Calculations on NiSi (Pnma) (0.2 at.% excess Si) with r²SCAN + transition-state theory with r²SCAN vibrations (remark: this method missed its lab check on diffusion in compounds; a lower path may exist) yield an activation energy for net-transport (non-tracer) diffusion of Ni along the c axis at 300 °C of 2.24 eV, a lg D of Ni parallel to c at 100 °C, mass-transport diffusivity rather than tracer diffusivity, D in cm² s⁻¹ of -34.3, a lg D of Ni parallel to c at 300 °C, mass-transport diffusivity rather than tracer diffusivity, D in cm² s⁻¹ of -23.7, a lg D of Ni parallel to c at 400 °C, mass-transport diffusivity rather than tracer diffusivity, D in cm² s⁻¹ of -20.7, a D_0 of Ni for net transport (not tracer), ∥ c of 0.0001 cm²/s and an activation volume ΔV* of the net-transport diffusion coefficient of Ni along c (not the tracer coefficient) of 0.42 atomic volumes.
With RPBE + transition-state theory with r²SCAN vibrations, we obtain for Ni2Al3 (P-3m1) (0.2 at.% excess Ni) (remark: the same calculation in r2SCAN missed its lab check on diffusion in compounds; leaves out a mechanism that could be faster; a lower path may exist) an E_a(Ni, ⊥ c, 300 °C) for net transport, non-tracer of 2.31 eV, a lg(D_⊥c/(cm²/s)) of Ni, net-transport non-tracer diffusivity, T = 100 °C of -34.0, a lg(D_⊥c/(cm²/s)) of Ni, net-transport non-tracer diffusivity, T = 300 °C of -23.1 and a lg(D_⊥c/(cm²/s)) of Ni, net-transport non-tracer diffusivity, T = 400 °C of -20.1.